{"formula": "h-BN", "sg": "P63/mmc", "case": "Gd on B's site", "xc": "DD-RSH-CAM", "ZPL (e⁻ capture at q = +1) [eV]": 5.39, "lattice reorganization energy λ (e⁻ capture, initial q = +1) [eV]": 0.88, "mean energy of the phonons coupled to electron capture by a center of charge +1 [meV]": 110, "classical barrier for nonradiative electron capture in the +1 charge state [eV]": 5.80, "vertical emission energy for radiative electron capture by the +1 state [eV]": 4.51, "PL FWHM (300 K, electron capture, initial charge +1) [eV]": 0.74}